With r²SCAN with spin–orbit coupling, we obtain for KIBrF in R3m, No. 160 a spin-orbit-induced spin splitting in the valence band of 0.00 meV, a spin-orbit-induced spin splitting in the conduction band of 12 meV and a CB spin-splitting coefficient α of 0.15 eV Å.
Calculations on Ba4BiPO in I4mm with r²SCAN with spin–orbit coupling yield a spin-orbit-induced spin splitting in the valence band of 0.00 meV, a spin-orbit-induced spin splitting in the conduction band of 0.00 meV and a CB spin-splitting coefficient α of 0.07 eV Å.
Calculations on C$_9$H$_{12}$N$_2$O$_3$S in P$\bar{1}$, No. 2 with r²SCAN with spin–orbit coupling yield a spin-orbit-induced spin splitting in the valence band of 0.00 meV, a valence-band spin-splitting coefficient α of 0.00 eV Å, a spin-orbit-induced spin splitting in the conduction band of 0.00 meV and a CB spin-splitting coefficient α of 0.00 eV Å.
With r²SCAN with spin–orbit coupling, we obtain for YSi4B18C in C2/m a spin-orbit-induced spin splitting in the valence band of 0.00 meV, a valence-band spin-splitting coefficient α of 0.00 eV Å, a spin-orbit-induced spin splitting in the conduction band of 0.00 meV and a CB spin-splitting coefficient α of 0.00 eV Å.
With r²SCAN with spin–orbit coupling, we obtain for LiLuP2S6 in C2/c a spin-orbit-induced spin splitting in the valence band of 0.00 meV, a valence-band spin-splitting coefficient α of 0.00 eV Å, a spin-orbit-induced spin splitting in the conduction band of 0.00 meV and a CB spin-splitting coefficient α of 0.00 eV Å.
With r²SCAN with spin–orbit coupling, we obtain for Ba$_3$Ca$_3$As$_4$P$_2$ in P$\bar{6}$2m, No. 189 a spin-orbit-induced spin splitting in the valence band of 0.00 meV, a valence-band spin-splitting coefficient α of 0.08 eV Å and a spin-orbit-induced spin splitting in the conduction band of 0.00 meV.
Calculations on RbKUS$_4$ in Cmcm, No. 63 with r²SCAN with spin–orbit coupling yield a spin-orbit-induced spin splitting in the valence band of 0.00 meV, a valence-band spin-splitting coefficient α of 0.00 eV Å, a spin-orbit-induced spin splitting in the conduction band of 0.00 meV and a CB spin-splitting coefficient α of 0.00 eV Å.
Calculations on CsSnF3 in Pnma with r²SCAN with spin–orbit coupling yield a spin-orbit-induced spin splitting in the valence band of 0.00 meV, a valence-band spin-splitting coefficient α of 0.00 eV Å, a spin-orbit-induced spin splitting in the conduction band of 0.00 meV and a CB spin-splitting coefficient α of 0.00 eV Å.